Calculated properties

formula; symmetry; case; theory; calculated smallest direct gap [eV]
Ge3Si3N8; R3; +2.4% biaxial strain in the (10-10) plane; HSE06@PBE; 3.875
YAl₃O₆; #146; -; GW (G₀W₀@PBE); 7.290
Cs₂NaBiF₆; #225; -; AM05; 5.323
Mg₆S₅Se; #156; -; PBEsol+D3; 2.654